DFT results

A neutral H interstitial in La2ScZn in P4mm (32-atom cell, from the pure elements) was studied in DFT-PBEsol, where its formation energy equals -0.92 eV.
Within DFT-r2SCAN, ZrMoSi4C6 in Pmm2 is found to have a lattice constant a of 3.159 Å, a lattice constant b of 3.183 Å and a lattice constant c of 13.95 Å.